Calculated properties

wurtzite AlN (P63mc), Sc on Al's site next to Zr on Al's site, charge -1, spin 1, about Cs symmetry, nucleus: Al with 4 N at 1.84 to 1.90 Å, 3.19 Å from the atom with the most spin, mean of 2 alike / hybrid DFT (HSE06) (remark: the isotropic part lacks core polarization) / principal ²⁷Al hyperfine value (smallest in size): 2.37 MHz / principal ²⁷Al hyperfine value (middle in size): 3.00 MHz / principal ²⁷Al hyperfine value (largest in size): 3.92 MHz